{"compound": "rhombohedral InSbSe₃", "space_group": "R3m", "system": "+1.5% (0001) biaxial strain", "method": "r²SCAN+D3(BJ)", "mean electron effective mass [electron masses]": 0.23}
{"compound": "monoclinic barium strontium zinc oxide BaSr₂Zn₃O₆", "space_group": "C2", "method": "PBEsol", "mean electron effective mass [electron masses]": 0.35}
{"compound": "rhombohedral ordered Al₀.₅Ga₁.₅O₃", "space_group": "R3", "system": "+3% (0001) biaxial strain", "method": "r²SCAN+D3(BJ)", "mean electron effective mass [electron masses]": 0.25}
{"compound": "cubic potassium sodium aluminum fluoride K₂NaAlF₆", "space_group": "Fm-3m", "system": "+2% (111) biaxial strain", "method": "WC", "mean electron effective mass [electron masses]": 0.54}